Computed values

| formula | space group | case | functional | near-Fermi-level density of states (DOS, window half-width ≈ 0.2 eV) [states/eV per atom] | spin polarization near the Fermi level [%] | highest spin magnetic moment among all atomic sites [Bohr magnetons] |
|---|---|---|---|---|---|---|
| RuIr2Co | - | (100) surface slab, ~8 Å thick ({110} of the parent tetragonal lattice), outermost Ru replaced by Pt | HISS | 0.510 | -27.27 | 2.426 |
| USiSe | I4/mmm | (100) face, d_slab = 5.8 Å | PBEsol | 2.118 | 77.84 | 1.874 |